Computed values

platinum dialuminide (Fm3̄m) (C1 (fluorite) structure, balanced biaxial tensile strain in (110), out-of-plane lattice spacing relaxed) was studied in r2SCAN (remark: past the first instability in r2SCAN), where its interatomic distance of the Al-Al neighbours stretched most by the load at 4% biaxial strain equals 3.255 angstrom, its interatomic distance of the Al-Al neighbours stretched most by the load at 4.5% biaxial strain equals 3.299 angstrom, its interatomic distance of the Al-Al neighbours stretched most by the load at 5% biaxial strain equals 3.346 angstrom, its interatomic distance of the Al-Al neighbours stretched most by the load at 5.5% biaxial strain equals 3.394 angstrom and its interatomic distance of the Al-Al neighbours stretched most by the load at 6% biaxial strain equals 3.452 angstrom.
Ti₂AlN (P6₃/mmc) (MAX-phase structure under uniaxial tensile stress along [21̄1̄0], lateral and shear stresses relaxed to zero) was studied in r2SCAN, where its spacing of the Al-Al neighbours stretched most by the load at 0% strain in tension equals 2.976 angstrom, its spacing of the Al-Al neighbours stretched most by the load at 1% strain in tension equals 3.006 angstrom, its spacing of the Al-Al neighbours stretched most by the load at 2.5% strain in tension equals 3.051 angstrom, its spacing of the Al-Al neighbours stretched most by the load at 5% strain in tension equals 3.125 angstrom, its spacing of the Al-Al neighbours stretched most by the load at 7.5% strain in tension equals 3.199 angstrom and its spacing of the Al-Al neighbours stretched most by the load at 10% strain in tension equals 3.274 angstrom.
Pb_Al at the Σ7 (321)[1̄11] STGB in fcc Al (52-site bicrystal (narrowest width 4.9 Å, GBs 14 Å apart) with one Pb per 0.30 nm² of GB, stretched normal to the GB plane at 0 K with the lateral cell vectors frozen, strain defined with respect to the clean GB cell's length) was studied in r2SCAN (remark: a rearranged structure's, as it gave way in part first, so it may depend much on the loading steps), where its Al–Al separation of the most stretched neighbour pair at the critical strain (peak stress) equals 5.26 angstrom, its largest inscribed-sphere radius at maximum stress, to the nearest nucleus equals 2.5 angstrom and its maximum relative lateral slip of neighbor atoms at the stress maximum equals 1.9 angstrom.
scandium trialuminide (Pm3̄m) (Cu₃Au-type, simple shear on the (111) plane in the [1̄1̄2] direction, other stress components relaxed) was studied in r2SCAN (remark: past the first instability in r2SCAN), where its interatomic distance of the Al-Al neighbours stretched most by the load at 21% strain in shear equals 3.154 angstrom, its interatomic distance of the Al-Al neighbours stretched most by the load at 24.5% strain in shear equals 3.211 angstrom, its interatomic distance of the Al-Al neighbours stretched most by the load at 28% strain in shear equals 3.270 angstrom, its interatomic distance of the Al-Al neighbours stretched most by the load at 31.5% strain in shear equals 3.331 angstrom and its interatomic distance of the Al-Al neighbours stretched most by the load at 35% strain in shear equals 3.397 angstrom.